Computed values

LDA gives PdMnP (Pmmn, No. 59) (ferromagnetic alignment) a net magnetization of 0.59 Bohr magnetons per atom. PBEsol predicts that CrLiTe2 (P-3m1, No. 164) (↑↑↓ spin order) has a net magnetization of 0.25 Bohr magnetons per atom. TM gives Al2CoNi2FeMn2 (P-4m2, No. 115) a net magnetization of 1.12 Bohr magnetons per atom. AM05 gives V3Mn5 (Cmmm, No. 65) (remark: doubtful) a net magnetization of 0.84 Bohr magnetons per atom. HSE06 gives SnAlFe14 (Cmmm, No. 65) (+1% isotropic strain within the (010) plane) a net magnetization of 2.36 Bohr magnetons per atom. HSE12s predicts that IrFe3N (Pm-3m, No. 221) has a net magnetization of 2.15 Bohr magnetons per atom. PBEsol gives Ti6Co5Ir (Immm) (+2% uniaxial strain along [010], other dimensions held) a net magnetization of 0.41 Bohr magnetons per atom. PBEsol predicts that GaFeMn2N (P4/mmm, No. 123) (remark: doubtful: it relaxed to a cell whose proportions differ from the given one's by over 8%) has a net magnetization of 0.50 Bohr magnetons per atom. LDA predicts that VFe2 (I4/mmm) has a net magnetization of 0.99 Bohr magnetons per atom. Measurements on SnCoMn (Ni2In type, P63/mmc) find a saturation moment per atom of 0.7 μB. r2SCAN predicts that SnCoMn (Cmcm, No. 63) has a net magnetization of 1.52 Bohr magnetons per atom. HSE06 gives Sr2HfIrO6 (C2/m) a net magnetization of 0.10 Bohr magnetons per atom. PBEsol gives Mn3CrHf2 (R-3m, No. 166) (-1.2% isotropic strain within the (10-10) plane) a net magnetization of 0.31 Bohr magnetons per atom. LDA gives V2SrO5 (Pmmn, No. 59) a net magnetization of 0.00 Bohr magnetons per atom. PBEsol gives CrPt4 (P-1) a net magnetization of 0.00 Bohr magnetons per atom. PBEsol gives TaTiO4 (I-4m2, No. 119) a net magnetization of 0.11 Bohr magnetons per atom. PBEsol gives MnPtPdAl (F-43m) (at 4 GPa) a net magnetization of 1.01 Bohr magnetons per atom. PBEsol gives Co2Cu2Ni3 (R3m) (on the lattice of Co2Pd2Ni3) a net magnetization of 0.74 Bohr magnetons per atom. r2SCAN predicts that GdLaGeN2O2 (P3m1, No. 156) has a net magnetization of 1.00 Bohr magnetons per atom. PBEsol predicts that IrFeRh6 (P-3m1, No. 164) has a net magnetization of 0.50 Bohr magnetons per atom. HSE06 gives Cr3W3C2N4 (P3m1, No. 156) (using the Nb3Cr3C2N4 cell parameters) a net magnetization of 0.59 Bohr magnetons per atom. PBEsol predicts that PtNi6Ge (P-6m2) (spins ferromagnetic) has a net magnetization of 0.19 Bohr magnetons per atom. WC gives YCoC (P42/mmc) a net magnetization of 0.12 Bohr magnetons per atom. mBEEF gives VRb2Br5 (I4mm, No. 107) (under uniaxial strain of -0.8% in the [001] direction) a net magnetization of 0.25 Bohr magnetons per atom. r2SCAN gives Co3BiNa4O8 (R-3m, No. 166) a net magnetization of 0.62 Bohr magnetons per atom. mBJ gives NiCa2N2 (I4/mmm, No. 139) a net magnetization of 0.00 Bohr magnetons per atom. PBEsol gives FeCrTa2 (P4/mmm, No. 123) a net magnetization of 0.05 Bohr magnetons per atom. BEEF-vdW predicts that Ni5Co3Si4 (P3m1, No. 156) (remark: doubtful) has a net magnetization of 0.05 Bohr magnetons per atom. r²SCAN+SOC gives NiPt2Fe (P2/m, No. 10) a net magnetization of 1.14 Bohr magnetons per atom. SCAN gives ZrMnGe (I4/mmm) (+2.25% uniaxial strain along [001]) a net magnetization of 0.83 Bohr magnetons per atom. optPBE-vdW predicts that CoNb2Sb (P21/m, No. 11) has a net magnetization of 0.17 Bohr magnetons per atom. PBEsol predicts that Ni3PtPd2 (R-3m, No. 166) (using the Co2PtNi3 cell parameters) has a net magnetization of 0.49 Bohr magnetons per atom. HISS predicts that Mn2Au4Pd3 (C2/m) (on the lattice of Mn2Au4Cu3) has a net magnetization of 1.04 Bohr magnetons per atom.